Simulation summary

## Lu4ZrTi3O14 [No. 166]
OFR2 results
remark: doubtful: it includes the strain energy of another functional's geometry
mixing energy relative to Lu2Ti2O7 and Lu2Zr2O7 in the Fd-3m structure: 0.731 meV per atom

## Lu4Zr3TiO14 [No. 166]
DFT (PBEsol) results
remark: doubtful: the cell and its end members may not have kept one structure
mixing energy relative to Lu2Ti2O7 and Lu2Zr2O7 in the Fd-3m structure: 2.506 meV per atom